Calculated properties

InPdMg₂ (P6₃/mmc)
functional: r2SCAN meta-GGA
mean Bader charge (Mg): 1.47 e
mean Bader charge (Pd): -2.56 e
mean Bader charge (In): -0.38 e